Formula  Space group  Method  Result
HfZr₂CoCu₂Al₃  Amm2  DFT-r2SCAN  mean atoms-in-molecules (AIM) basin volume for Hf 15.1 Å3; mean atoms-in-molecules (AIM) basin volume for Zr 14.8 Å3; mean atoms-in-molecules (AIM) basin volume for Co 24.9 Å3; mean atoms-in-molecules (AIM) basin volume for Cu 22.2 Å3; mean atoms-in-molecules (AIM) basin volume for Al 10.2 Å3
Rb₂TiI₄Cl₂  C2/m  r²SCAN+rVV10  mean atoms-in-molecules (AIM) basin volume for Rb 29.0 Å3; mean atoms-in-molecules (AIM) basin volume for Ti 9.7 Å3; mean atoms-in-molecules (AIM) basin volume for I 46.2 Å3; mean atoms-in-molecules (AIM) basin volume for Cl 31.3 Å3
Mo5MnRh6  Cmmm  DFT-r2SCAN  mean atoms-in-molecules (AIM) basin volume for Mo 13.5 Å3; mean atoms-in-molecules (AIM) basin volume for Mn 10.7 Å3; mean atoms-in-molecules (AIM) basin volume for Rh 15.8 Å3
C₁₂H₇ClFN₃  P1̄  r²SCAN+rVV10  mean atoms-in-molecules (AIM) basin volume for C 9.8 Å3; mean atoms-in-molecules (AIM) basin volume for H 6.1 Å3; mean atoms-in-molecules (AIM) basin volume for N 13.3 Å3; mean atoms-in-molecules (AIM) basin volume for Cl 29.0 Å3; mean atoms-in-molecules (AIM) basin volume for F 16.3 Å3
Na₃CoCl₆  P1̄  r²SCAN+U  mean atoms-in-molecules (AIM) basin volume for Na 9.6 Å3; mean atoms-in-molecules (AIM) basin volume for Co 9.4 Å3; mean atoms-in-molecules (AIM) basin volume for Cl 33.1 Å3
Ba₈Cr₃N₈  C2/m  DFT-r2SCAN  mean atoms-in-molecules (AIM) basin volume for Ba 28.0 Å3; mean atoms-in-molecules (AIM) basin volume for Cr 20.3 Å3; mean atoms-in-molecules (AIM) basin volume for N 18.6 Å3
Sc₄Pd₅Al  P4/mmm  DFT-r2SCAN  mean atoms-in-molecules (AIM) basin volume for Sc 10.7 Å3; mean atoms-in-molecules (AIM) basin volume for Pd 24.0 Å3; mean atoms-in-molecules (AIM) basin volume for Al 8.7 Å3
Ruddlesden-Popper Sr₂ZrO₄  I4/mmm  DFT-r2SCAN  mean atoms-in-molecules (AIM) basin volume for Sr 17.7 Å3; mean atoms-in-molecules (AIM) basin volume for Zr 9.6 Å3; mean atoms-in-molecules (AIM) basin volume for O 15.8 Å3
C₁₀H₁₀N₄PtS₄  P1̄  r²SCAN+rVV10  mean atoms-in-molecules (AIM) basin volume for Pt 19.1 Å3; mean atoms-in-molecules (AIM) basin volume for C 8.8 Å3; mean atoms-in-molecules (AIM) basin volume for N 17.5 Å3; mean atoms-in-molecules (AIM) basin volume for H 6.6 Å3; mean atoms-in-molecules (AIM) basin volume for S 24.8 Å3
C₁₄H₁₂IN₃O₆  P1̄  r²SCAN+rVV10  mean atoms-in-molecules (AIM) basin volume for C 9.5 Å3; mean atoms-in-molecules (AIM) basin volume for H 5.6 Å3; mean atoms-in-molecules (AIM) basin volume for O 16.4 Å3; mean atoms-in-molecules (AIM) basin volume for N 9.7 Å3; mean atoms-in-molecules (AIM) basin volume for I 47.1 Å3
SrZn₂Ga₆  P4/mmm  DFT-r2SCAN  mean atoms-in-molecules (AIM) basin volume for Sr 20.3 Å3; mean atoms-in-molecules (AIM) basin volume for Zn 19.3 Å3; mean atoms-in-molecules (AIM) basin volume for Ga 19.5 Å3
CsPb₂ScBr₈  P1̄  r²SCAN+rVV10  mean atoms-in-molecules (AIM) basin volume for Cs 38.6 Å3; mean atoms-in-molecules (AIM) basin volume for Pb 26.1 Å3; mean atoms-in-molecules (AIM) basin volume for Sc 10.2 Å3; mean atoms-in-molecules (AIM) basin volume for Br 38.4 Å3
KCdSbTe₃  P2₁/m  r²SCAN+rVV10  mean atoms-in-molecules (AIM) basin volume for K 22.9 Å3; mean atoms-in-molecules (AIM) basin volume for Cd 22.3 Å3; mean atoms-in-molecules (AIM) basin volume for Sb 25.5 Å3; mean atoms-in-molecules (AIM) basin volume for Te 45.5 Å3
Sr₃MnN₄  P1  DFT-r2SCAN  mean atoms-in-molecules (AIM) basin volume for Sr 17.9 Å3; mean atoms-in-molecules (AIM) basin volume for Mn 8.1 Å3; mean atoms-in-molecules (AIM) basin volume for N 17.5 Å3
K₂AcSbTe₄  P2/m  r²SCAN+rVV10  mean atoms-in-molecules (AIM) basin volume for K 23.0 Å3; mean atoms-in-molecules (AIM) basin volume for Ac 27.4 Å3; mean atoms-in-molecules (AIM) basin volume for Sb 26.4 Å3; mean atoms-in-molecules (AIM) basin volume for Te 51.4 Å3
Ga5Sn4  I4/mmm  DFT-r2SCAN  mean atoms-in-molecules (AIM) basin volume for Ga 19.9 Å3; mean atoms-in-molecules (AIM) basin volume for Sn 25.4 Å3